Calculated properties

## Au3 Rh2 Zn4 (space group P-3m1)
r2SCAN results
mean Rh Bader volume: 16.6 Å3
mean Au Bader volume: 18.7 Å3
mean Zn Bader volume: 10.8 Å3

## Al1 Bi2 Ni1 O6 (space group R3)
r²SCAN+U results
mean Bi Bader volume: 16.5 Å3
mean Al Bader volume: 3.2 Å3
mean Ni Bader volume: 8.7 Å3
mean O Bader volume: 12.1 Å3

## C₈H₁₀O₈ (space group P2₁/c)
r²SCAN+rVV10 results
mean C Bader volume: 8.4 Å3
mean H Bader volume: 2.5 Å3
mean O Bader volume: 16.3 Å3

## S8 Tl2 U3 (space group C2/m)
r²SCAN+rVV10 results
mean Tl Bader volume: 32.3 Å3
mean U Bader volume: 19.1 Å3
mean S Bader volume: 32.2 Å3

## Au1 Ti1 Zn4 (space group P6/mmm)
r2SCAN results
mean Ti Bader volume: 11.0 Å3
mean Au Bader volume: 21.9 Å3
mean Zn Bader volume: 14.2 Å3

## Ni1 Pd1 Pt2 (space group R-3m)
r2SCAN results
mean Ni Bader volume: 10.3 Å3
mean Pd Bader volume: 14.5 Å3
mean Pt Bader volume: 16.2 Å3

## Al3 Fe4 Si1 (space group P4/mmm)
r2SCAN results
mean Fe Bader volume: 15.7 Å3
mean Al Bader volume: 7.4 Å3
mean Si Bader volume: 9.9 Å3

## O6 Ru2 Sr1 (space group P6₃/mcm)
r2SCAN results
mean Sr Bader volume: 18.1 Å3
mean Ru Bader volume: 10.0 Å3
mean O Bader volume: 14.4 Å3

## Co8 Ta1 Zr3 (space group R3m)
r2SCAN results
mean Zr Bader volume: 13.4 Å3
mean Ta Bader volume: 15.7 Å3
mean Co Bader volume: 13.5 Å3

## Ag1 Ba6 Ga2 (space group Immm)
r2SCAN results
mean Ba Bader volume: 40.0 Å3
mean Ag Bader volume: 60.1 Å3
mean Ga Bader volume: 43.2 Å3

## Ba1 Mn1 Se3 Sr1 (space group Pnma)
r²SCAN+rVV10 results
mean Ba Bader volume: 26.7 Å3
mean Sr Bader volume: 20.0 Å3
mean Mn Bader volume: 14.4 Å3
mean Se Bader volume: 36.4 Å3

## Ba2 Cl5 Cs1 (space group P2₁/c)
r²SCAN+rVV10 results
mean Cs Bader volume: 37.2 Å3
mean Ba Bader volume: 26.2 Å3
mean Cl Bader volume: 33.5 Å3

## Br8 Ge1 In3 Tl3 (space group R-3m)
r²SCAN+rVV10 results
mean Tl Bader volume: 33.0 Å3
mean In Bader volume: 31.8 Å3
mean Ge Bader volume: 18.2 Å3
mean Br Bader volume: 38.2 Å3

## B6 Co19 Nd5 (space group P6/mmm)
r2SCAN results
mean Nd Bader volume: 17.1 Å3
mean Co Bader volume: 12.5 Å3
mean B Bader volume: 8.5 Å3

## As1 H1 Pa1 Ru1 (space group P4/nmm)
r2SCAN results
mean Pa Bader volume: 19.1 Å3
mean Ru Bader volume: 15.8 Å3
mean As Bader volume: 17.3 Å3
mean H Bader volume: 6.0 Å3

## AgVF5 (space group C2/c)
r²SCAN+U results
mean Ag Bader volume: 19.9 Å3
mean V Bader volume: 6.6 Å3
mean F Bader volume: 14.9 Å3

## Al1 In2 Sr2 (space group C2/m)
r2SCAN results
mean Sr Bader volume: 22.4 Å3
mean In Bader volume: 41.6 Å3
mean Al Bader volume: 26.3 Å3

## Mo3 Ta2 V2 (space group C2/m)
r2SCAN results
mean Ta Bader volume: 16.5 Å3
mean V Bader volume: 11.7 Å3
mean Mo Bader volume: 17.5 Å3

## Mg1 Nb2 Pt9 (space group P4/mmm)
r2SCAN results
mean Mg Bader volume: 5.1 Å3
mean Nb Bader volume: 11.5 Å3
mean Pt Bader volume: 17.6 Å3

## B3 Nb1 Ta1 (space group Cmcm)
r2SCAN results
mean Ta Bader volume: 12.8 Å3
mean Nb Bader volume: 11.3 Å3
mean B Bader volume: 8.6 Å3

## Eu2 F1 K1 O10 Si4 (space group P2₁/c)
r2SCAN results
mean K Bader volume: 20.6 Å3
mean Eu Bader volume: 19.4 Å3
mean Si Bader volume: 2.8 Å3
mean O Bader volume: 17.3 Å3
mean F Bader volume: 15.2 Å3

## Fe3 Pt2 Rh3 (space group Pmmm)
r2SCAN results
mean Fe Bader volume: 9.9 Å3
mean Rh Bader volume: 14.9 Å3
mean Pt Bader volume: 17.5 Å3

## Al1 Ru5 Si2 Zr2 (space group P4/mbm)
r2SCAN results
mean Zr Bader volume: 13.1 Å3
mean Ru Bader volume: 19.5 Å3
mean Al Bader volume: 6.9 Å3
mean Si Bader volume: 9.5 Å3

## Co1 In2 Pd3 Se6 (space group P-3m1)
r2SCAN results
mean Co Bader volume: 10.8 Å3
mean Pd Bader volume: 17.5 Å3
mean In Bader volume: 21.3 Å3
mean Se Bader volume: 23.4 Å3

## C₄H₈ClLiO₂ (space group P2₁2₁2₁)
r²SCAN+rVV10 results
mean Li Bader volume: 3.3 Å3
mean H Bader volume: 6.4 Å3
mean C Bader volume: 7.5 Å3
mean O Bader volume: 13.7 Å3
mean Cl Bader volume: 35.4 Å3

## HfTa2B6 (space group P6/mmm)
r2SCAN results
mean Hf Bader volume: 10.8 Å3
mean Ta Bader volume: 11.7 Å3
mean B Bader volume: 8.3 Å3

## Ga1 Ni6 Y2 (space group C2/m)
r2SCAN results
mean Y Bader volume: 14.3 Å3
mean Ni Bader volume: 14.4 Å3
mean Ga Bader volume: 14.9 Å3

## B2 O9 P2 Rb2 (space group P-1)
r2SCAN results
mean Rb Bader volume: 25.7 Å3
mean B Bader volume: 1.1 Å3
mean P Bader volume: 2.7 Å3
mean O Bader volume: 15.1 Å3

## Ga2 O4 Pb1 (space group Ama2)
r2SCAN results
mean Pb Bader volume: 24.6 Å3
mean Ga Bader volume: 9.1 Å3
mean O Bader volume: 15.8 Å3

## Rb2AcUTe4 (space group P2/m)
r²SCAN+rVV10 results
mean Rb Bader volume: 30.3 Å3
mean Ac Bader volume: 27.6 Å3
mean U Bader volume: 25.4 Å3
mean Te Bader volume: 53.8 Å3

## Ag5 Au4 Sn1 (space group C2/m)
r2SCAN results
mean Ag Bader volume: 16.7 Å3
mean Au Bader volume: 19.5 Å3
mean Sn Bader volume: 18.7 Å3

## Au2 Sc1 Sr1 (space group P4/mmm)
r2SCAN results
mean Sr Bader volume: 19.2 Å3
mean Sc Bader volume: 11.2 Å3
mean Au Bader volume: 30.9 Å3